formula; symmetry; system; experiment; functional; remark; result
YAlTaNbO8; P2; +2% uniaxial strain along [010], other dimensions held; -; DFT-PBE; -; "mean NN distance 1.943 Å; min. Y–1NN distance 2.201 Å; longest Y bond length in the first coordination shell 2.335 Å"
S8 Sn3 V1; -; nanosheet, +3% biaxial strain in its plane; -; DFT-PBE; doubtful: the cells may be in different spin or electronic states, so their differences needn't come from the stated change; "N(E) within ~0.2 eV of E_F 0.335 states/eV per atom; spin polarization around the Fermi energy 94.56 %; largest atomic spin magnetic moment 0.837 μB"
trigonal Al3 As2 P1; P3m1; -; -; MACE-MPA-0 (machine-learned potential); without LO-TO splitting; top zone-centre optical mode 408 cm-1
β-silicon nitride; -; -1% biaxial strain in the (0001) plane; Si3N4 (amorphous): electron mass 0.5 m_e (film, approximate value); GFN1-xTB (tight binding); -; electron band mass 1.30 m_e